DFT results

CsUZrTe5 in Pmma
functional: hybrid DFT (HSE06)
remark: doubtful: the k-mesh, or the interpolation on it, may be too coarse
largest on-site spin moment: 2.026 μ_B

rhombohedral K3NaFeCl6 in No. 167
functional: N12
largest on-site spin moment: 3.432 μ_B

UOSe in P4/nmm, (100) surface, 5.7 Å film
functional: DFT (PBEsol)
largest on-site spin moment: 1.817 μ_B

MoTlOCl4 in C2
functional: DFT-LDA
remark: doubtful
largest on-site spin moment: 0.476 μ_B

rhombohedral NiPbF6 in No. 148, (10-10) facet, 4.5 Å thick film
functional: hybrid DFT (HSE06)
largest on-site spin moment: 1.789 μ_B

OsO2Cl2, F substituting for Cl in a sheet, 1 in 8
functional: DFT (r2SCAN)
remark: doubtful
largest on-site spin moment: 0.531 μ_B

tetragonal YV2Pd9 in No. 123
functional: DFT (r2SCAN)
largest on-site spin moment: 1.620 μ_B

rhombohedral TlFeF6 in No. 148
functional: vdW-DF-cx
largest on-site spin moment: 4.126 μ_B